DFT results

compound & symmetry & system & theory & mean atomic volume [Å³ per atom] \\
\hline
La2LiO3H & Immm & - & SevenNet-l3i5 (machine-learned potential) & 13 \\
Rb3NbSe3Te & Cm & Cm order with 53% unlike pairs & PET-OMAD-S+D3(BJ) (machine-learned potential) & 33 \\
Pb2CdSnS4 & P4mm & - & DFT-PBEsol & 24 \\
ZrS2Br2 & C2/m & - & HSE06+D3 & 27 \\
GaZnAgS3 & Cm & - & DFT-PBEsol & 20 \\
HfNbC2 & P4/mmm & - & DFT-PBEsol & 12 \\
PtFe7 & I4/mmm & - & DFT-PBEsol & 12 \\
Ga2Zn2La3 & C2/m & - & DFT-HSE06 & 26 \\
FePd7 & Fm-3m & +2.25% biaxial strain in the (110) plane & MEAM (force field) & 15 \\
CdCuAgY3Al3 & P-6 & - & PET-MAD-S 1.6 (machine-learned potential) & 21 \\
Pd2ZrMg & P4/mmm & - & WC & 17 \\
Hf3ZrAs4O2 & Amm2 & - & MACE-MPA-0 (machine-learned potential) & 28 \\